| Crystal | Space group | System | Method | Remark | Substitution energy [eV] |
|---|---|---|---|---|---|
| trigonal Ga2AlSb3 | P31m, #157 | Al-site Pb, 1 in 6 | PET-MAD-S 1.6 (machine-learned potential) | - | 1.04 |
| tetragonal Ti2Pd9Ge | P4/mmm, #123 | Pd-site Zn (site 3 of 4), 1 in 36 | GGA-PBEsol | - | 0.24 |
| triclinic PbSnSTe | P-1, #2 | Te-site I (next to 4 Pb and 2 Sn), 1 in 8 | PET-MAD-S 1.6 (machine-learned potential) | - | -0.33 |
| triclinic BaAg2SnSe3Te | P1, #1 | Sn-site Fe, 1 in 4 | GGA-PBEsol | doubtful | 1.11 |
| rhombohedral GeBi2Te4 | R-3m, #166 | Te-site P (3-fold site), 1 in 16 | vdW-DF3-opt1 | - | 1.07 |
| monoclinic Ag2HgSiS2Se2 | C2, #5 | Se-site As, 1 in 8 | WC | doubtful: it includes the strain energy of another functional's geometry | 1.08 |
| tetragonal La3In4Ge | I4/mcm, #140 | In-site Sn, 1 in 16 | r²SCAN | - | -0.44 |
| trigonal Sn2PtS3Se3 | P3m1, #156 | Sn-site Ge (site 2 of 2), 1 in 8 | MACE-MPA-0+D3(BJ) (machine-learned potential) | - | 0.68 |
| tetragonal Ti2IrRhNi2Al2 | P-4m2, #115 | Ti-site Nb, 1 in 8 | r²SCAN | - | 1.15 |
| monoclinic Ca3Ir2Si4 | C2/m, #12 | Ca-site Ta (8-fold site), 1 in 9 | GGA-PBEsol | - | 1.92 |
| wolframite-type scandium tantalate | P2/c, #13 | Sc-site Ce, 1 in 4 | PET-OMat-S (machine-learned potential) | - | 0.60 |
| trirutile Ta2VO6 | - | Ta-site Ti, 1 in 8 | r2SCAN+D3(BJ) | not the ground state | -1.09 |
| monoclinic Zn3Al2Sn3N8 | Pm, #6 | Sn-site Pb (site 1 of 3), 1 in 6 | r²SCAN | - | 1.84 |
| rhombohedral In3Te4 | R-3m, #166 | In-site Ti (site 2 of 2), 1 in 12 | rVV10 | - | -0.67 |
| hexagonal Y5NiPb3 | P63/mcm, #193 | Ni-site Au, 1 in 4 | GGA-PBEsol | - | -0.79 |
| monoclinic Sr3Al2Sn4 | C2/m, #12 | Al-site Ga, 1 in 6 | PET-MAD-S 1.6 (machine-learned potential) | - | -0.14 |
| rhombohedral NiTeO2 | R-3m, #166 | O-site F, 1 in 16 | GGA-PBEsol | doubtful | -0.97 |
| Ti5Ge3 | P63/mcm | Ir substituting for Ge, 1 in 12 | r2SCAN-L | doubtful: it includes the strain energy of another functional's geometry | 0.39 |
| hexagonal Ti6FeIn2 | P-62m, #189 | Ti-site W (13-fold site), 1 in 18 | GGA-PBEsol | - | 1.06 |
| orthorhombic Hf2MoPtSi2 | Pmc21, #26 | Si-site Ga (site 1 of 2), 1 in 8 | r²SCAN | - | 0.83 |
| Pd4Cu | I4/mmm | Ni substituting for Cu, 1 in 5 | GGA-PBEsol | - | 0.26 |
| orthorhombic Pt5Al | Cmmm, #65 | Pt-site Au (site 1 of 3), 1 in 30 | GGA-PBEsol | - | 0.56 |
| Hf4S4SeTe3 | P3m1 | Br substituting for S (site 2 of 4), 1 in 12 | mBEEF | doubtful: it includes the strain energy of another functional's geometry | 0.50 |
| CuInHfSe4 | Imma | Cd substituting for Cu, 1 in 4 | r²SCAN | - | -0.25 |